At the r2SCAN level, Sc<sub>2</sub>O<sub>2</sub>Te (space group P2<sub>1</sub>/m, No. 11) shows a formation energy from the elements of -3.06 eV/atom. Measurements on ZrI2 (phase not stated) find a formation enthalpy of -259.41 kJ/mol (298 K). According to r2SCAN, β-ZrI<sub>2</sub> has a formation energy from the elements of -1.04 eV/atom. At the r2SCAN+U level, Ni<sub>4</sub>VO<sub>4</sub>(PO<sub>4</sub>)F<sub>2</sub> (space group P2<sub>1</sub>/c, No. 14) shows a formation energy from the elements of -1.98 eV/atom. At the PBEsol level, Li<sub>2</sub>DyRhPt<sub>2</sub> (space group P-3m1, No. 164) shows a formation energy from the elements of -0.58 eV/atom. At the HSE06 level, La<sub>4</sub>Sn<sub>3</sub> (space group I-43d, No. 220) shows a formation energy from the elements of -0.94 eV/atom. At the rev-vdW-DF2 level, WMoSe<sub>3</sub>S (space group P3m1, No. 156) shows a formation energy from the elements of -0.68 eV/atom. According to r2SCAN, LiSc<sub>3</sub>As<sub>2</sub>TeS (space group P2<sub>1</sub>/m, No. 11) has a formation energy from the elements of -1.62 eV/atom. According to HSE06, Y₃Ag₂AuTe₆ (space group P31m, trigonal) has a formation energy from the elements of -1.08 eV/atom. At the HSE06+D3 level, CaGa<sub>2</sub>Te<sub>2</sub>S<sub>2</sub> (space group R-3m, No. 166) shows a formation energy from the elements of -1.08 eV/atom. According to r2SCAN+rVV10, BiIn<sub>3</sub>Te<sub>2</sub> (space group I4/mmm, No. 139) has a formation energy from the elements of -0.28 eV/atom. According to r2SCAN, Sc<sub>4</sub>GaGe<sub>3</sub>O<sub>4</sub> (space group P-4m2, No. 115) has a formation energy from the elements of -2.25 eV/atom. At the optB86b-vdW level, K4AuO (space group Cmcm) shows a formation energy from the elements of -0.70 eV/atom. At the r2SCAN+rVV10 level, HfZrBr<sub>8</sub> (space group C2, No. 5) shows a formation energy from the elements of -1.53 eV/atom. At the r2SCAN level, Be<sub>3</sub>WN<sub>4</sub> (space group P-43m, No. 215) shows a formation energy from the elements of -0.95 eV/atom. Measurements on BaWO4 (I41/a) find a formation enthalpy of -407.7 kcal/mol (298 K). According to r2SCANh, scheelite-type BaWO<sub>4</sub> has a formation energy from the elements of -2.86 eV/atom. According to r2SCAN, Ca3Ag4I10 (space group P-1) has a formation energy from the elements of -1.11 eV/atom. According to r2SCAN+U, CoPtO<sub>3</sub> (space group R-3, No. 148) has a formation energy from the elements of -0.95 eV/atom. According to r2SCAN, Be2GeSiN4 (space group I-4) has a formation energy from the elements of -1.07 eV/atom. At the HSE06 level, YAlN<sub>2</sub> (space group P3<sub>1</sub>21, No. 152) shows a formation energy from the elements of -1.52 eV/atom. According to r2SCAN, Cs<sub>3</sub>InV<sub>2</sub>O<sub>8</sub> (space group P-3m1, No. 164) has a formation energy from the elements of -2.39 eV/atom. Measurements on GeO2 (amorphous) find a formation enthalpy of -539.39 kJ/mol (298 K). At the HSE06 level, GeO<sub>2</sub> (space group P-62c, No. 190) shows a formation energy from the elements of -1.65 eV/atom. At the r2SCAN level, Pt2Au4Ga (space group I4/mmm) shows a formation energy from the elements of -0.22 eV/atom. At the r2SCAN+U level, Ag<sub>2</sub>BiNi<sub>2</sub>(AsO<sub>4</sub>)<sub>3</sub> (space group I4<sub>1</sub>/acd, No. 142) shows a formation energy from the elements of -1.26 eV/atom. At the r2SCAN level, Li<sub>2</sub>La<sub>2</sub>Pr<sub>4</sub>Ga (space group I4mm, No. 107) shows a formation energy from the elements of -0.13 eV/atom.